Simulation summary

When trigonal Sc₃SeS₂ (P3̄m1) is calculated with DFT (r2SCAN), the modulus of rigidity (G) is 56 GPa and the Young's modulus E is 141 GPa.
When hexagonal Sr₄Cd₃Si₅ (P6̄m2) is calculated with DFT (r2SCAN), the modulus of rigidity (G) is 31 GPa and the Young's modulus E is 77 GPa.
When rhombohedral Mn₂FeTaO₆ (R3) is calculated with DFT (r2SCAN), the modulus of rigidity (G) is 63 GPa and the Young's modulus E is 168 GPa.
Measurements on Ca2SiO4 (phase not stated) find a Young's modulus of 140 GPa. When β-C2S (P2₁/c) is calculated with DFT (r2SCAN), the modulus of rigidity (G) is 56 GPa and the Young's modulus E is 144 GPa.
When orthorhombic LiGeNbO₅ (Pnma) is calculated with r2SCAN+rVV10, the modulus of rigidity (G) is 52 GPa and the Young's modulus E is 134 GPa.
When cubic GdPt₃ (Pm3̄m) is calculated with DFT (r2SCAN), the modulus of rigidity (G) is 71 GPa and the Young's modulus E is 189 GPa.
When K2LiGaF6 (Fm-3m) is calculated with DFT (r2SCAN), the modulus of rigidity (G) is 31 GPa and the Young's modulus E is 79 GPa.
When Zr2Ni2Cu (Immm) is calculated with DFT (r2SCAN), the modulus of rigidity (G) is 50 GPa and the Young's modulus E is 135 GPa.